When Y_Si in alpha-Si3N4 (P31c) (on the 6c site with 4 N neighbours at a mean 1.74 Å) is calculated with HSE (remark: not checked against measurements), the ZPL (e⁻ capture at q = 0) is 4.66 eV, the relaxation energy for electron capture in charge state 0 is 1.72 eV, the PL peak position for radiative electron capture by the 0 charge state is 2.94 eV and the PL FWHM (300 K, electron capture, initial charge 0) is 0.87 eV.

We ran r²SCAN with HSE06 band edges on Cu_i in HfZrO4 (P-1) (an ordered alloy) (remark: a lower state may be missing) and found that its ZPL (e⁻ capture at q = +2) is 3.06 eV, its relaxation energy for electron capture in charge state +2 is 1.35 eV, its average phonon energy ⟨ħω⟩ for electron trapping at a defect of charge +2 is 54 meV, its classical electron capture barrier ΔE_b (initial charge +2) is 0.55 eV and its PL FWHM (300 K, electron capture, initial charge +2) is 0.72 eV.